Calculated properties

Calculations on C2H6Cl5SeTa (space group Cmc21) (-2% biaxial strain in the (001) plane) with HSE06+D3 yield a longest Cl bond length in the first coordination shell of 2.332 Å.
With HSE06+D3, we obtain for C8H2Cl4O4 (space group C2/m) (pressure: 6 GPa) a longest Cl bond length in the first coordination shell of 1.685 Å and a relative volume change of -23.85 %.
Calculations on FrAgSnCl2F4 (space group C2) (+0.8% biaxial strain in the (001) plane) with DFT-HSE06 yield a longest Cl bond length in the first coordination shell of 2.645 Å.
With DFT-HSE06, we obtain for Ca2Cs4Cl4IBr3 (space group Amm2) (-1% uniaxial strain parallel to [010]) a longest Cl bond length in the first coordination shell of 2.725 Å and an average transverse strain of 0.269 %.
Calculations on MgCaSr2Cl8 (space group Cmmm) with DFT-HSE06 yield a longest Cl bond length in the first coordination shell of 2.916 Å.
Calculations on PtSCl2 (space group P-1) with r2SCAN+rVV10 yield a longest Cl bond length in the first coordination shell of 2.387 Å.
With r2SCAN+rVV10, we obtain for C6H8Cl2N2Ni (space group P2/c) (pressure: 4.5 GPa) a longest Cl bond length in the first coordination shell of 2.168 Å and a relative volume change of -14.57 %.
Calculations on C4Cl6 (space group C2/m) (at 1.5 GPa) with HSE06+D3 yield a longest Cl bond length in the first coordination shell of 1.761 Å and a relative volume change of -22.13 %.
Calculations on C2Cl2FNS (space group P212121) with HSE06+D3 yield a longest Cl bond length in the first coordination shell of 1.749 Å.
Calculations on C7H8Cl2O4 (space group C2) (pressure: 4 GPa) with HSE06+D3 yield a longest Cl bond length in the first coordination shell of 1.741 Å and a relative volume change of -17.67 %.
With r2SCAN+rVV10, we obtain for Si2H2Cl4 (space group P21/c) (at 6 GPa) a longest Cl bond length in the first coordination shell of 2.037 Å and a relative volume change of -24.05 %.
Calculations on C4H10Cl2N10Zn (space group C2/c) ((001) biaxial strain, ε = +3.6%) with HSE06+D3 yield a longest Cl bond length in the first coordination shell of 2.701 Å and an out-of-plane strain ε_⊥ for the (001) orientation of -2.007 %.
Calculations on C4H8Cl2N8Zn (space group P21/c) (pressure: 1.5 GPa) with r2SCAN+D3(BJ) yield a longest Cl bond length in the first coordination shell of 2.535 Å and a relative volume change of -8.165 %.
With HSE06+D3, we obtain for C7H7ClO4 (space group P-1) ((010) biaxial strain, ε = +1.5%) a longest Cl bond length in the first coordination shell of 1.722 Å.
Calculations on SbCl5 (space group P21/c) (at 1 GPa) with r2SCAN+D3(BJ) yield a longest Cl bond length in the first coordination shell of 2.606 Å and a relative volume change of -6.923 %.
Calculations on C18H10Cl2O2Se2 (space group P-1) with r2SCAN+D3(BJ) yield a longest Cl bond length in the first coordination shell of 1.738 Å.